Calculated properties

Within DFT (LDA), a La substitutional on Np (La(Np)) in fcc NpH₂ (substituted fraction x = 1/8) (remark: not the ground state) is found to have a density of states within about 0.4 eV of the Fermi level of 1.570 states/eV per atom, a spin polarisation near the Fermi level of 78.52 %, a net spin moment of the cell of 26.69 μB and a largest spin moment on one atom of 2.927 μB. Rh₃Hf₂Y [P4/mmm] was studied in HISS, where its density of states within about 0.4 eV of the Fermi level equals 0.455 states/eV per atom. Ga₂InZnSr [C2] was studied in DFT (r2SCAN), where its density of states within about 0.4 eV of the Fermi level equals 0.282 states/eV per atom. Within DFT (PBEsol), NiTa₂Zr₄Ge₂ [Amm2] is found to have a density of states within about 0.4 eV of the Fermi level of 0.736 states/eV per atom and an energy of mixing from Zr6NiGe2 and Ta6NiGe2 in the P-62m structure of 72 meV/atom. Within DFT (PBEsol), a neutral Au-site vacancy (V(Au)) in Bi₆AuPt [C2/m] (32 atoms/cell) is found to have a density of states within about 0.4 eV of the Fermi level of 0.496 states/eV per atom. Within DFT (LDA), a neutral In-on-Ba antisite in Ba2Pd3In [R-3m] (24-atom cell) is found to have a density of states within about 0.4 eV of the Fermi level of 0.497 states/eV per atom. Within DFT (PBEsol), Ti₈N₃O₂ [C2/m] is found to have a density of states within about 0.4 eV of the Fermi level of 0.649 states/eV per atom. Ir₆Hf₅Mg [Immm] was studied in rev-vdW-DF2, where its density of states within about 0.4 eV of the Fermi level equals 0.588 states/eV per atom. Within r²SCAN+SOC, GaYSr [P4/nmm] is found to have a density of states within about 0.4 eV of the Fermi level of 0.463 states/eV per atom. Within hybrid DFT (HSE06), a Zn substitutional on Au (Zn(Au)) in L12 Cu₃Au (substituted fraction x = 1/8) is found to have a density of states within about 0.4 eV of the Fermi level of 0.239 states/eV per atom. Within DFT (r2SCAN), a neutral Nb-on-In antisite (Nb(In)) in InNb₄SiC₂ [P-6m2] (32 atoms/cell) is found to have a density of states within about 0.4 eV of the Fermi level of 0.418 states/eV per atom. A Sn substitutional on Au (Sn(Au)) in Au₂Nb₃ [I4/mmm] (substituted fraction x = 1/10) was studied in vdW-DF-cx, where its density of states within about 0.4 eV of the Fermi level equals 0.618 states/eV per atom.